First-principles data

formula & symmetry & functional & spectral width of the transparent region above the lowest plasmon frequency [eV] & spectral bandwidth of optical hyperbolicity [eV] & chroma & perceptual lightness L* & red–green coordinate a* & color coordinate b* \\
\hline
B15 H2 Nd2 Sr1 & P4/mmm, No. 123 & r²SCAN & 0.67 & 0.03 & 23 & 42 & -5 & -23 \\
La3Mg2As2S2 & R-3m & r2SCAN+rVV10 & 0.00 & 0.27 & 16 & 46 & 0.00 & -16 \\
CaYTe2 & P4/mmm & r²SCAN & 0.00 & 0.00 & 24 & 38 & -3 & -23 \\
CsBa5Ta4Nb2O18 & P4/mmm & r²SCAN & 2.82 & 0.00 & 73 & 41 & 68 & 26 \\
Ga8 N7 O1 & P3m1, No. 156 & r²SCAN & 3.17 & 0.40 & 12 & 33 & -3 & -11 \\
Li1 O4 Ti2 & Imm2, No. 44 & r²SCAN & 0.72 & 1.71 & 31 & 46 & 30 & 9 \\
Ca1 S3 Y2 & P-3m1, No. 164 & r²SCAN & 1.23 & 0.68 & 51 & 81 & -1 & 51 \\
H12 La1 Ni4 Sr3 & Im-3m, No. 229 & r²SCAN & 0.00 & 0.00 & 7 & 62 & -7 & 1 \\